{"compound": "wurtzite AlN", "space_group": "No. 186", "system": "Ca_Al-O_N pair, ground-state structure at each charge state q", "method": "HSE06 hybrid DFT", "remark": "not checked against measurements", "change in formation energy at a hydrostatic volume change of -1.5% (charge +1, Fermi level at the valence band top) [meV]": 208, "change in formation energy at a hydrostatic volume change of +1.5% (charge +1, Fermi level at the valence band top) [meV]": -205, "change in formation energy at -2% biaxial strain in the (001) plane (charge +1, Fermi level at the valence band top) [meV]": 302, "change in formation energy at +2% biaxial strain in the (001) plane (charge +1, Fermi level at the valence band top) [meV]": -335, "change in formation energy at -1% strain under uniaxial stress along [100] in the most favourable orientation (charge +1, Fermi level at the valence band top) [meV]": 24, "change in formation energy at +1% strain under uniaxial stress along [100] in the most favourable orientation (charge +1, Fermi level at the valence band top) [meV]": -71}
{"compound": "zinc-blende GaP", "space_group": "F-43m", "system": "Ag on Ga's site, in its lowest form at each charge", "method": "HSE06 hybrid DFT", "remark": "not checked against measurements", "change in formation energy at a hydrostatic volume change of -1.5% (charge -1, Fermi level at the valence band top) [meV]": 37, "change in formation energy at a hydrostatic volume change of +1.5% (charge -1, Fermi level at the valence band top) [meV]": -38, "change in formation energy at -2% biaxial strain in the (001) plane in the most favourable orientation (charge -1, Fermi level at the valence band top) [meV]": -110, "change in formation energy at +2% biaxial strain in the (001) plane in the most favourable orientation (charge -1, Fermi level at the valence band top) [meV]": -322, "change in formation energy at -1% strain under uniaxial stress along [110] in the most favourable orientation (charge -1, Fermi level at the valence band top) [meV]": -101, "change in formation energy at +1% strain under uniaxial stress along [110] in the most favourable orientation (charge -1, Fermi level at the valence band top) [meV]": -75}